{"compound": "pyrochlore bismuth pyrotitanate", "method": "GW (G₀W₀@r2SCAN)", "calculated least direct gap [eV]": 4.08, "quasiparticle weight at valence top": 0.75, "quasiparticle weight at conduction bottom": 0.75, "calculated band gap with spin-orbit coupling [eV]": 3.57, "calculated least direct gap with spin-orbit coupling [eV]": 3.57, "measured": "band gap 2.8 eV (pyrochlore, approximate), band gap 3.0 eV"}
{"compound": "CaAg2(CO3)2", "space_group": "P-3", "method": "r2SCAN+rVV10", "mean electron effective mass [electron masses]": 0.65}
{"compound": "Ca2Pt4InGe3", "space_group": "P-4m2", "method": "r²SCAN", "electrons per atom (filled shells, Ge 4s)": 1.5, "band centre from the Fermi level (filled shells, Ge 4s) [eV]": -9.22, "electrons per atom (filled shells, Ge 4p)": 3.0, "band centre from the Fermi level (filled shells, Ge 4p) [eV]": -3.90}
{"compound": "YAgW2O8", "space_group": "P2/c", "method": "r2SCAN shifted to the HSE06 gap", "refractive index at 589 nm (along b)": 2.20, "refractive index at 589 nm (at 10° from a)": 2.23, "refractive index at 589 nm (at 13° from c)": 2.39}
{"compound": "TlGaZrCl6", "space_group": "P-31c", "method": "HSE06", "calculated least direct gap [eV]": 3.44, "calculated band gap with spin-orbit coupling [eV]": 3.32, "calculated least direct gap with spin-orbit coupling [eV]": 3.38}
{"compound": "C4H14CoN2O6P2", "space_group": "C2/c", "method": "r2SCAN+rVV10", "elastic constant (C11) [GPa]": 29.0, "elastic constant (C12) [GPa]": 18.5, "elastic constant (C13) [GPa]": 16.2, "elastic constant (C22) [GPa]": 27.0, "elastic constant (C23) [GPa]": 22.8, "elastic constant (C33) [GPa]": 53.8}
{"compound": "In2GaBi", "space_group": "P4/mmm", "method": "r2SCAN+rVV10", "remark": "elastically unstable", "density [g/cm³]": 8.20}
{"compound": "As2Te2S", "space_group": "R-3m", "method": "r2SCAN+rVV10", "electron mass (in the ab plane) [m_e]": 0.11, "electron mass (along c) [m_e]": 0.33}
{"compound": "rocksalt thulium monosulfide", "method": "r²SCAN", "remark": "metallic, and in good metals electrons carry most of the heat", "bulk over shear modulus": 2.17, "longitudinal sound speed [km/s]": 4.62, "transverse sound speed [km/s]": 2.47, "mean sound speed [km/s]": 2.75, "Debye temperature [K]": 303, "minimum lattice thermal conductivity [W/(m K)]": 0.73}
{"compound": "ErRu2P2", "space_group": "I4/mmm", "method": "r²SCAN", "reflectance (450 nm) [%]": 40, "reflectance (550 nm) [%]": 44, "reflectance (633 nm) [%]": 47, "reflectance (650 nm) [%]": 47}
{"compound": "Cs2PbSnI6", "space_group": "P4/mmm", "method": "r2SCAN+rVV10", "field gradient Vzz (Cs) [×10²¹ V/m²]": -0.013, "field gradient's asymmetry (Cs)": 0.00, "quadrupole coupling size (Cs) [MHz]": 0.0011, "highest NQR line (Cs) [MHz]": 0.0002, "field gradient Vzz (Pb) [×10²¹ V/m²]": 0.063, "field gradient's asymmetry (Pb)": 0.00}
{"compound": "Pd6BiSb", "space_group": "Pmma", "method": "r²SCAN", "mean Bader basin volume (Pd) [Å³]": 16.2, "mean Bader basin volume (Bi) [Å³]": 18.8, "mean Bader basin volume (Sb) [Å³]": 17.9}
{"compound": "Zr2RuPt5", "space_group": "Pbam", "method": "r²SCAN", "unscreened plasma energy of free electrons [eV]": 3.63, "least unscreened plasma energy over polarisations [eV]": 3.46, "lowest plasmon [eV]": 13.03, "sunlight absorbed by an opaque piece [%]": 44, "daylight through a 10 nm film [%]": 15, "width of hyperbolic range [eV]": 0.00}
{"compound": "Y2Zn", "space_group": "I4/mmm", "method": "r²SCAN", "shear modulus [GPa]": 35.3, "Young's modulus [GPa]": 86.7, "Poisson ratio": 0.23, "density [g/cm³]": 5.11, "hydrostatic bulk modulus [GPa]": 52.9, "universal anisotropy index": 0.32}
{"compound": "YNi2", "space_group": "P6/mmm", "method": "r²SCAN", "reflectance (450 nm) [%]": 58, "reflectance (550 nm) [%]": 59, "reflectance (633 nm) [%]": 57, "reflectance (650 nm) [%]": 56}
{"compound": "BaCaMnF7", "space_group": "P2_1/c", "method": "r2SCAN+U", "field gradient Vzz (Ba) [×10²¹ V/m²]": 7.74, "field gradient's asymmetry (Ba)": 0.56, "quadrupole coupling size (Ba) [MHz]": 44.2, "highest NQR line (Ba) [MHz]": 23.2, "field gradient Vzz (Ca) [×10²¹ V/m²]": 2.59, "field gradient's asymmetry (Ca)": 0.41}
{"compound": "YMgZn4", "space_group": "P6/mmm", "method": "r²SCAN", "colour CIELAB (L*)": 75, "colour CIELAB (a*)": 2, "colour CIELAB (b*)": -7, "colour CIELAB (C*)": 8}
{"compound": "Zn3Ga2Al3", "space_group": "Cmcm", "method": "r²SCAN", "electrons per atom (filled shells, Al 3p)": 2.4, "band centre from the Fermi level (filled shells, Al 3p) [eV]": -4.25}
{"compound": "Ag8SiSe6", "space_group": "Pmn2_1", "method": "r²SCAN", "electrons per atom (filled shells, Ag 4d)": 9.9, "band centre from the valence band top (filled shells, Ag 4d) [eV]": -3.63, "electrons per atom (filled shells, Si 3p)": 2.3, "electrons per atom (filled shells, Se 4p)": 4.8, "band centre from the valence band top (filled shells, Se 4p) [eV]": -3.01}
{"compound": "Ag2ZnSnTeS3", "space_group": "Cm", "method": "r2SCAN+rVV10", "gap slope with pressure [meV/GPa]": 32.9, "calculated gap slope with log volume [eV]": -1.90, "calculated least direct gap slope with log volume [eV]": -1.91, "hydrostatic bulk modulus [GPa]": 57.7}
{"compound": "Ti6AuIn", "space_group": "Pm-3", "method": "r²SCAN", "volume [Å³ per atom]": 17.2}
{"compound": "BaGa2(P2O7)2", "space_group": "P-1", "method": "r²SCAN", "calculated least direct gap slope with log volume [eV]": -5.45, "hydrostatic bulk modulus [GPa]": 63.0}
{"compound": "K2Sr2UO6", "space_group": "C2/m", "method": "r2SCAN shifted to the HSE06 gap", "refractive index at 589 nm (perpendicular to the ab plane)": 1.72, "refractive index at 589 nm (along a)": 1.79, "refractive index at 589 nm (along b)": 1.82}
{"compound": "La5AgTe4", "space_group": "Immm", "method": "r2SCAN+rVV10", "electrons per atom (filled shells, Ag 4d)": 9.7, "band centre from the Fermi level (filled shells, Ag 4d) [eV]": -5.08, "electrons per atom (filled shells, La 5d)": 2.2, "band centre from the Fermi level (filled shells, La 5d) [eV]": -2.48, "electrons per atom (filled shells, La 4f)": 0.2, "band centre from the Fermi level (filled shells, La 4f) [eV]": -2.15}